Computed values

| crystal | symmetry | method | result |
|---|---|---|---|
| Eu8(CN)(CN2)3I9 | P3m1 | r²SCAN+rVV10 | shortest C–N bond length 1.18 Å; shortest Eu–N bond length 2.52 Å; shortest Eu–I bond length 3.30 Å |
| BaDy2CoO5 | Immm | r²SCAN+U | shortest Co–O bond length 1.87 Å; shortest Dy–O bond length 2.24 Å; shortest Ba–O bond length 2.89 Å |
| orthorhombic In2PdCa | #63 | r²SCAN | shortest Pd–In bond length 2.77 Å; shortest Ca–Pd bond length 2.94 Å |
| tetragonal Sn3InAg4Ca2 | #115 | r²SCAN | shortest Ag–Sn bond length 2.67 Å; shortest Ag–In bond length 2.83 Å; shortest Ca–Sn bond length 3.38 Å |
| cubic Bi6Rh7La4 | #229 | r²SCAN | shortest Rh–Bi bond length 2.82 Å; shortest La–Rh bond length 3.24 Å |
| orthorhombic Sn2Cr | #70 | r²SCAN | shortest Cr–Sn bond length 2.82 Å |
| trigonal BiAu8Ca3 | #156 | r²SCAN | nearest-neighbour spacing d(Au–Au) 2.76 Å; shortest Ca–Au bond length 3.16 Å; shortest Au–Bi bond length 3.27 Å |
| monoclinic UTlRb2Cl8 | #10 | r²SCAN+U | shortest U–Cl bond length 2.53 Å; shortest Tl–Cl bond length 2.97 Å; shortest Rb–Cl bond length 3.09 Å |
| monoclinic Au2BaAs2 | #12 | r²SCAN | nearest-neighbour spacing d(As–As) 2.61 Å; shortest Au–As bond length 2.70 Å; shortest Ba–Au bond length 3.39 Å |
| triclinic C32H40N2S2 | #2 | r²SCAN+rVV10 | shortest C–H bond length 1.08 Å; shortest C–N bond length 1.33 Å; nearest-neighbour spacing d(C–C) 1.38 Å; shortest C–S bond length 1.73 Å |
| orthorhombic CuNaPO4 | #19 | r²SCAN+U | shortest P–O bond length 1.53 Å; shortest Cu–O bond length 1.91 Å; shortest Na–O bond length 2.42 Å |
| tetragonal In2Ir2Ni4C | #123 | r²SCAN | shortest Ir–C bond length 1.95 Å; shortest Ni–C bond length 1.98 Å; shortest Ni–Ir bond length 2.64 Å; shortest Ni–In bond length 2.65 Å |
| Rb2CrTiS4 | Fddd | r²SCAN+rVV10 | shortest Ti–S bond length 2.28 Å; shortest Cr–S bond length 2.32 Å; shortest Rb–S bond length 3.47 Å |
| tetragonal Pt2ScCa | #123 | r²SCAN | shortest Sc–Pt bond length 2.79 Å; shortest Ca–Pt bond length 3.08 Å |
| FeNbSe2 | P21/c | r²SCAN+rVV10 | nearest-neighbour spacing d(Fe–Fe) 2.37 Å; shortest Fe–Se bond length 2.43 Å; shortest Nb–Se bond length 2.62 Å |
| orthorhombic NiCeNaS3 | #63 | r²SCAN | shortest Ni–S bond length 2.27 Å; shortest Ce–S bond length 2.74 Å; shortest Na–S bond length 3.01 Å |
| HgZn2In2I6 | P-1 | r²SCAN+rVV10 | shortest Zn–I bond length 2.56 Å; shortest Hg–In bond length 3.07 Å |
| tetragonal PtNb4Ta4 | #139 | r²SCAN | shortest Ta–Nb bond length 2.83 Å; shortest Ta–Pt bond length 2.83 Å |
| monoclinic Cs2NaCo(CN)6 (cesium sodium hexacyanocobaltate(III)) | #14 | r²SCAN | shortest C–N bond length 1.16 Å; shortest Co–C bond length 1.87 Å; shortest Na–N bond length 2.46 Å; shortest Cs–N bond length 3.28 Å |
| Ag2Au3Sn2 | P-1 | r²SCAN | nearest-neighbour spacing d(Au–Au) 2.83 Å; nearest-neighbour spacing d(Ag–Ag) 2.85 Å; shortest Au–Sn bond length 2.85 Å |
| monoclinic C8H4Cu2IN5 | #15 | r²SCAN+rVV10 | shortest C–H bond length 1.08 Å; shortest C–N bond length 1.16 Å; nearest-neighbour spacing d(N–N) 1.31 Å; nearest-neighbour spacing d(C–C) 1.39 Å; shortest Cu–N bond length 1.88 Å; shortest Cu–I bond length 2.61 Å |
| tetragonal RhRu3Y4 | #123 | r²SCAN | shortest Y–Ru bond length 2.93 Å; shortest Y–Rh bond length 2.95 Å |
| rhombohedral La3AsO3 | #148 | r²SCAN | shortest La–O bond length 2.39 Å; shortest La–As bond length 3.10 Å |
| Yb2CoIrO6 | C2/m | r²SCAN+U | shortest Ir–O bond length 1.99 Å; shortest Co–O bond length 2.00 Å; shortest Yb–O bond length 2.21 Å |